According to r2SCAN, orthorhombic HfIr6Al5 (Immm) has a hafnium electric field gradient (V_zz) of 1.45 ×10²¹ V/m², an EFG asymmetry (Hf) of 0.76, a size of the Hf NMR quadrupolar coupling C_Q of 119 MHz and a maximum hafnium nuclear quadrupole resonance (NQR) frequency of 23.9 MHz.